Simulation summary

## CsRe6S8Br3 [P2_1/c]
r2SCAN results
average Bader volume of Cs: 43.3 Å³
average Bader volume of Re: 13.4 Å³
average Bader volume of S: 26.3 Å³
average Bader volume of Br: 39.3 Å³

## lanthanum molybdenum oxide (La5Mo2O12) [P1]
r2SCAN+U shifted to the HSE06 gap results
n at 589 nm along the indicatrix axis 11° from the crystallographic c axis: 2.13
refractive index at 589 nm for light polarized at 23° to b: 2.27
real part of the refractive index at 589 nm with the electric field 16° off the a axis: 2.34

## La3Mg4Pt4 [Immm]
r2SCAN results
bulk modulus K: 76 GPa

## intermetallic PaRu3Ga2 [P-3m1]
r2SCAN results
density of states at the Fermi energy including spin-orbit interaction: 0.35 per eV per atom